crystal & symmetry & system & theory & remark & result & lab value \\
\hline
Fr2MoCuI6 & Fm-3m & - & BEEF-vdW & not the ground state & volume per atom 40.7 Å^3/atom & - \\
PbCd₃S₄ & Cm, No. 8 & +2% biaxial strain parallel to (100) & MACE-MPA-0 (machine-learned potential) & - & volume per atom 28.2 Å^3/atom & - \\
YZr2N3 & I4/mmm & -0.5% biaxial strain in the (001) plane & DFT-PBEsol & - & lowest zone-center optical phonon frequency (negative if imaginary) 177.7 cm-1 & - \\
tin diselenide (SnSe₂) & P-4m2, No. 115 & - & SCAN+rVV10 & - & calculated minimum vertical band gap 0.676 eV & SnSe2 (CdI2 type, P-3m1): smallest direct gap 1.62 eV (single crystal, 300 K, forbidden direct transitions, optical absorption edge) \\
Ba₂ZnO₂I₂ & C2/m, No. 12 & in the unit cell of Sr₂ZnO₂I₂ & DFT-HSE06 & - & calculated energy band gap 4.86 eV & - \\
In₂Ga₂SSe₃ & R3m, No. 160 & - & r2SCAN+D3(BJ) & - & heat of formation -0.66 eV/atom & - \\
TaMoW6 & P4/mmm & - & DFT (LDA) & - & calculated energy band gap 0.00 eV & - \\
Sc4GaAs5 & Imm2 & on the lattice of In4GaAs5 & DFT-PBEsol & - & calculated minimum vertical band gap 1.411 eV & - \\
Au₂CuSn & R3m, No. 160 & -1.5% biaxial strain parallel to (10-10), zero out-of-plane strain & SevenNet-0 (machine-learned potential) & - & E(ε) − E(0) 5.234 meV per atom; average in-plane stress (tensile positive) -2.957 GPa & - \\
Sr₂PtCuP₂ & Amm2, No. 38 & - & GAM & doubtful & DOS within ~0.4 eV of E_F 0.263 states/eV per atom & - \\
Ta3Tl & P4/mmm & at 3 GPa & HISS & - & calculated energy band gap 0.00 eV & - \\
Sr2CaBN3 & P4/mmm & - & vdW-DF3-opt2 & - & heat of formation -1.16 eV/atom & - \\
AlZr & P-3m1 & - & DFT-HSE06 & - & volume per atom 20.5 Å^3/atom & - \\
ordered Mg₀.₇₅Zn₀.₂₅Se & P-43m, No. 215 & - & AM05 & - & heat of formation -1.05 eV/atom & - \\
Na₂TlPSe₄ & I-42m, No. 121 & - & AM05 & - & harmonic average of the effective mass of holes over crystal directions 1.231 m0 & - \\
ordered Hg₀.₂₅Mg₀.₇₅Te & Amm2, No. 38 & - & DFT-r2SCAN & - & first-shell Hg bond distance (max.) 2.853 Å & - \\
RuNi₄ & R-3m, No. 166 & - & r2SCAN+rVV10 & doubtful & net spin moment 0.64 Bohr magnetons per atom & - \\
KAuC2 & P42/mmc & -2.4% biaxial strain in the (001) plane & HISS & - & calculated energy band gap 2.98 eV & - \\
zinc-blende CdS & F-43m & +1.6% uniaxial strain along [111] & DFT-r2SCAN & - & calculated energy band gap 1.50 eV & unstrained CdS (sphalerite, F-43m): band gap 2.42 eV (298 K) \\
Fr₅CuO₂Te & P4/mmm, No. 123 & -3% biaxial strain parallel to (110) & HISS & - & calculated energy band gap 1.99 eV & - \\
CaTaO3 & P4/mbm & - & DFT-PBEsol & - & volume per atom 12.2 Å^3/atom & - \\
barium gallate (BaGa₂O₄) & P2₁, No. 4 & - & DFT-PBEsol & - & incompressibility 75 GPa & - \\
3R-molybdenum disulfide & R3m, No. 160 & - & r2SCAN+rVV10 & - & calculated energy band gap 1.03 eV & - \\
Cu2In3 & P-3m1 & - & DFT-HSE06 & - & volume per atom 19.7 Å^3/atom & - \\
NaLa2AgTe4 & P2/m & - & DFT-HSE06 & - & calculated density 5.768 g/cc; average nearest-neighbor distance 3.193 Å; cell parameter a 7.679 Å; unit-cell parameter b 4.612 Å; c 7.990 Å; lattice parameter β (conventional cell) 110.8 ° & - \\
MoZr₂Se₃Te₃ & Cm, No. 8 & - & DFT-r2SCAN & not the ground state & DOS within ~0.2 eV of E_F 0.331 states/eV per atom; spin polarisation in the vicinity of the Fermi level 60.38 %; maximum local spin moment 1.920 μ_B & - \\
Mg₂Cu₃S₄Te & R3m, No. 160 & uniaxial [0001] strain of -3% & PET-OMat-S (machine-learned potential) & - & lowest zone-center optical phonon frequency (negative if imaginary) 15.86 cm-1 & - \\
ScKSe2 & R3m & - & DFT-HSE06 & - & volume per atom 28.7 Å^3/atom & - \\
Y₂RuCo₃ & R-3m, No. 166 & - & HISS & - & calculated energy band gap 0.00 eV & - \\
PdAl2 & Fm-3m & - & optB88-vdW & without LO-TO splitting & top zone-centre optical mode 265 cm-1 & - \\
Rb2LiTeH & P4/mmm & - & PET-OMat-S (machine-learned potential) & - & heat of formation -0.53 eV/atom & - \\
Pt2Cu2AsPS4 & Cm & - & DFT (LDA) & - & DOS within ~0.4 eV of E_F 0.158 states/eV per atom & - \\